Computed values

Cl6Cr2Tl (space group P21/m) was studied in r²SCAN+U+rVV10, where its volume per atom equals 26.5 A^3/atom.
Within DFT-r2SCAN, DyK3O9Os2 (space group P-3m1) is found to have an average partial charge on potassium by Bader partitioning of 0.85 e, an average partial charge on dysprosium by Bader partitioning of 2.18 e, an average partial charge on osmium by Bader partitioning of 2.56 e and an average partial charge on oxygen by Bader partitioning of -1.09 e.
Within DFT-r2SCAN, Ag3Sn (space group Pm-3m) is found to have a L* of 84, a CIELAB red-green coordinate a* of 13, a CIELAB yellow-blue coordinate b* of 2 and a chroma C* of 13.
Nb4Rh2Ta5 (space group C2/m) was studied in DFT-r2SCAN, where its density of states at the Fermi level with spin-orbit coupling equals 0.57 per eV per atom and its atomization energy per atom with SOC equals 6.91 eV/atom.
Cs3Bi2PuS6 (space group C2/m) was studied in r²SCAN+rVV10, where its E_form equals -1.28 eV/atom.
Within DFT-r2SCAN, Al2Au10Ca (space group Fmmm) is found to have a mean imaginary dielectric constant ε₂ due to interband transitions at wavelengths of 800 to 2500 nm of 57.
Ac2ErO6Tb (space group P21/c) was studied in DFT-r2SCAN, where its E_form equals -3.77 eV/atom.
Within DFT-r2SCAN, AcAu3Si (space group I4mm) is found to have a reflectivity at 450 nm of 56 %, a reflectivity at 550 nm of 65 %, a reflectivity at 633 nm of 76 % and a reflectivity at 650 nm of 77 %.
Within DFT-r2SCAN, Rh5V4 (space group I4/mmm) is found to have an average QTAIM atomic volume of V of 10.9 Å³ and an average QTAIM atomic volume of Rh of 15.8 Å³.
IrNiSc2 (space group P4/mmm) was studied in DFT-r2SCAN, where its bare intraband plasma frequency ħω_p equals 5.20 eV, its minimum unscreened ħω_p over polarizations equals 4.51 eV, its lowest plasmon excitation energy equals 13.34 eV, its negative of the ratio of the real to the imaginary part of the permittivity at 633 nm equals 0.44, its fraction of incident sunlight absorbed by an opaque specimen equals 41 % and its light transmittance τv of a 10 nm layer equals 47 %.
F8Tl3U (space group I4/mmm) was studied in r²SCAN+U, where its zz component of the F electric-field-gradient tensor in its principal axis system equals 5.58 ×10²¹ V/m² and its asymmetry parameter η of the F EFG tensor equals 0.15.
Within DFT-r2SCAN, Rh2TaY (space group P4/mmm) is found to have an average QTAIM atomic volume of Y of 15.5 Å³, an average QTAIM atomic volume of Ta of 13.2 Å³ and an average QTAIM atomic volume of Rh of 22.0 Å³.